DFT results

* antifluorite K₂Te(111) slab: r²SCAN+rVV10 semilocal electron affinity 1.23 eV, semilocal ionisation energy 3.76 eV
* SnGa₂MgN₄(110) slab (No. 121): r²SCAN+rVV10 (remark: from the mean of two faces 1.2 eV apart) semilocal electron affinity 4.18 eV, semilocal ionisation energy 5.83 eV
* BiAsTeSe2 (R3m), (0001) surface: r²SCAN+rVV10 (remark: from the mean of two unlike faces) semilocal electron affinity 4.59 eV, semilocal ionisation energy 4.78 eV
* LiKSi₂O₅(100) slab (No. 4): r²SCAN+rVV10 semilocal electron affinity -0.62 eV, semilocal ionisation energy 4.94 eV
* Ga4SnO8 (C2/m), (20-1) surface: r²SCAN+rVV10 semilocal electron affinity 6.09 eV, semilocal ionisation energy 9.01 eV
* M'-type TaYO₄(010) slab: r²SCAN+rVV10 semilocal electron affinity 3.36 eV, semilocal ionisation energy 7.92 eV
* SnEr₂I₂(0001) slab (No. 166): r²SCAN+rVV10 (remark: 4f levels left out) semilocal electron affinity 4.00 eV, semilocal ionisation energy 4.06 eV
* MgCu₂GeTe₄(001) slab (No. 121): r²SCAN+rVV10 semilocal electron affinity 4.27 eV, semilocal ionisation energy 4.76 eV